First-principles data

* Al (aluminum) (space group Fm-3m), boron interstitial at the 60-degree dislocation with a 1/2⟨110⟩ Burgers vector, b = 1/2⟨110⟩, line direction ⟨110⟩, slip plane (111), defect spacing of 8.5 Å along the line: GGA-PBEsol shortest interatomic distance to B in the bulk crystal 2.13 Å, Lowdin charge of B, bulk -1.00 e
* SiC (silicon carbide) (space group P63mc), B_Si at the Si core of the basal-plane 30° Shockley partial dislocation, 4H polytype, Burgers vector 1/3⟨1-100⟩, line along ⟨11-20⟩, glide plane (0001), core structure: glide set, with its core atoms paired along the line, one defect per 12.3 Å of line: r²SCAN d_min(B–X) in bulk, X = any neighboring atom, charge state -1 1.76 Å, Löwdin partial charge of B in the bulk for the -1 charge state 0.10 e
* GaN (gallium nitride) (space group P63mc), B_Ga at the perfect basal screw dislocation, Burgers vector 1/3⟨11-20⟩, line along ⟨11-20⟩, core structure: shuffle set, in the middle of a six-membered ring, one defect per 12.7 Å of line: r²SCAN d_min(B–X) in bulk, X = any neighboring atom, charge state 0 1.66 Å, Löwdin partial charge of B in the bulk for the 0 charge state 0.41 e, bulk defect relaxation volume (q = 0) -13.2 Å3